* TiCuAl2 [P1, no. 1], neutral vacant Al site (next to 9 Al and 3 Cu), 36-site supercell: DFT (r2SCAN) average outward displacement of the defect's nearest neighbors -0.009 Å, displacement d_max of the most displaced host atom 0.069 Å
* IrCo6Pt [P-6m2, no. 187], neutral vacant Co site (site 1 of 2), 24-site supercell: DFT (r2SCAN) average outward displacement of the defect's nearest neighbors -0.015 Å, displacement d_max of the most displaced host atom 0.127 Å
* HfN [P63/mmc, no. 194], neutral vacant Hf site, 36-site supercell: DFT (r2SCAN) average outward displacement of the defect's nearest neighbors 0.104 Å, displacement d_max of the most displaced host atom 0.107 Å
* ThFe2Ge2 [I4/mmm, no. 139], neutral vacant Th site, 25-site supercell: DFT-PBEsol average outward displacement of the defect's nearest neighbors 0.005 Å, displacement d_max of the most displaced host atom 0.072 Å
* BaAu12 [C2/m, no. 12], neutral vacant Au site (site 2 of 6), 26-site supercell: DFT-PBEsol average outward displacement of the defect's nearest neighbors -0.114 Å, displacement d_max of the most displaced host atom 0.274 Å
* ScPt2Zn [P4/mmm], neutral Sc vacancy, 32-atom cell: DFT (r2SCAN) average outward displacement of the defect's nearest neighbors -0.009 Å, displacement d_max of the most displaced host atom 0.185 Å
* Mg3Ir2RhIn3 [P-62m, no. 189], neutral vacant In site, 27-site supercell: DFT (r2SCAN) average outward displacement of the defect's nearest neighbors -0.065 Å, displacement d_max of the most displaced host atom 0.228 Å
* AlHfNbO6 [P42nm, no. 102], neutral Nb on the Hf site, 36-site supercell: hybrid DFT (HSE06) average outward displacement of the defect's nearest neighbors -0.060 Å, displacement d_max of the most displaced host atom 0.134 Å
* Hf2TaSe4Te2 [P3m1], neutral Ta vacancy, 36-atom cell: r2SCAN+D3(BJ) average outward displacement of the defect's nearest neighbors 0.012 Å, displacement d_max of the most displaced host atom 0.195 Å
* Sc8CN3S3 [R-3m], neutral C-on-N antisite, 60-atom cell: DFT (r2SCAN) average outward displacement of the defect's nearest neighbors 0.008 Å, displacement d_max of the most displaced host atom 0.026 Å
* PtSbAs [P213, no. 198], neutral Pt on the As site, 48-site supercell: DFT (r2SCAN) average outward displacement of the defect's nearest neighbors 0.044 Å, displacement d_max of the most displaced host atom 0.142 Å
* Ca3La3Pd4 [C2, no. 5], neutral vacant La site (site 1 of 2), 30-site supercell: DFT (r2SCAN) average outward displacement of the defect's nearest neighbors 0.207 Å, displacement d_max of the most displaced host atom 0.383 Å
* Fr4IrO4 [C2/m, no. 12], neutral vacant Ir site, 36-site supercell: DFT-PBEsol (remark: not the ground state) average outward displacement of the defect's nearest neighbors 0.626 Å, displacement d_max of the most displaced host atom 0.638 Å
* Y2Ru3Cu [R-3m], neutral Y-on-Cu antisite, 24-atom cell: DFT (r2SCAN) average outward displacement of the defect's nearest neighbors 0.083 Å, displacement d_max of the most displaced host atom 0.119 Å
* Fe4CoNi3B4 [Amm2, no. 38], neutral B on the Fe site (next to 4 B, 1 Co, 3 Fe and 7 Ni), 36-site supercell: DFT (r2SCAN) average outward displacement of the defect's nearest neighbors -0.020 Å, displacement d_max of the most displaced host atom 0.221 Å
* Fe2PtPdNi8 [P4/mmm, no. 123], neutral Ni on the Pt site, 48-site supercell: DFT (r2SCAN) average outward displacement of the defect's nearest neighbors -0.043 Å, displacement d_max of the most displaced host atom 0.074 Å